DFT results

crystal & symmetry & system & functional & remark & A_iso(¹⁷⁷Hf) [MHz] & dipolar ¹⁷⁷Hf hyperfine coupling constant T (A∥ = a_iso + 2T) [MHz] \\
\hline
monoclinic HfO2 & P21/c & F on O's site next to Nb on Hf's site, charge -1, spin 1/2, on the O site with 3 Hf at a mean 2.08 Å, about C1 symmetry, nucleus: Hf with 7 O at 2.08 to 2.25 Å, 3.21 Å from the atom with the most spin & PBEsol on HSE06 geometries & hardly checked against measurements for such a metal; this charge is never the stable one; the isotropic part lacks core polarization & 3.45 & -0.96 \\